Al₃C₃Ti₄V₂ [C2/c, monoclinic] by r2SCAN → formation energy -0.73 eV per atom
KTi(SO₄)₂·H₂O [P2₁/m, monoclinic] by r2SCAN+U → bulk modulus 40 GPa
Mg₂N₂Zn [C2/m, monoclinic] by r2SCAN → gap slope with pressure 19.3 meV/GPa, computed gap slope with log volume -1.80 eV, computed least direct gap slope with log volume -1.46 eV, hydrostatic bulk modulus 93.4 GPa
AuInSrZn₂ [Imm2, orthorhombic] by r2SCAN → interband ε2 (3 eV) 7.1, interband ε2 (5 eV) 4.7
Hg₂SiTe₄ [I4̄, tetragonal] by r2SCAN+rVV10 → hole mass (in the ab plane) 0.47 m_e, hole mass (along c) 0.50 m_e
AgLaRh [Pmma, orthorhombic] by r2SCAN → field gradient Vzz (La) 3.52 ×10²¹ V/m², field gradient's asymmetry (La) 0.24, quadrupole coupling size (La) 17.6 MHz, highest NQR line (La) 3.74 MHz, field gradient Vzz (Rh) 5.65 ×10²¹ V/m², field gradient's asymmetry (Rh) 0.94
CrGe₆Mn₆ [P6/mmm, hexagonal] by r2SCAN → mean interband ε2 from 800 to 2500 nm 32
AlBaInTe₄ [P4/nbm, tetragonal] by r2SCAN+rVV10 → shear modulus 13.7 GPa, Young's modulus 34.6 GPa, Poisson ratio 0.26, density 5.05 g/cm³, hydrostatic bulk modulus 24.0 GPa, universal anisotropy index 0.20
Au₃Sn₂Ti₄ [C2/m, monoclinic] by r2SCAN → electrons per atom (filled shells, Sn 5p) 3.2, band centre from the Fermi level (filled shells, Sn 5p) -3.75 eV
Ba2SmInTe5 [Cmc21] by r2SCAN+rVV10 (remark: 4f levels left out) → gap slope with pressure -26.8 meV/GPa, computed gap slope with log volume 0.86 eV, computed least direct gap slope with log volume 0.86 eV, hydrostatic bulk modulus 32.0 GPa
Ag₂S₃Si [Cc, monoclinic] by r2SCAN → hole mass (at 11° from a) 1.6 m_e, hole mass (at 11° from the normal to the ab plane) 2.7 m_e, hole mass (along b) 3.1 m_e
Cr₈Mn [I4/mmm, tetragonal] by r2SCAN → largest spin moment within a sphere 3.43 μB
C₁₂H₈N₂O₄S₃ [P2₁2₁2, orthorhombic] by HSE06 → computed least direct gap 3.01 eV, computed band gap with spin-orbit coupling 3.00 eV
F₆FeSbTl [P1, triclinic] by r2SCAN+U shifted to the HSE06 gap → refractive index at long wavelengths 1.71, electronic permittivity 2.92, refractive index at 589 nm 1.74, birefringence at long wavelengths 0.062, birefringence at 589 nm 0.068, Abbe number 29
CoPa₂S₆ [P2₁/c, monoclinic] by r2SCAN → band centre from the valence band top (filled shells, S 3p) -3.28 eV
AsO₃Tl [R3̄, rhombohedral] by r2SCAN+rVV10 → bulk modulus 43 GPa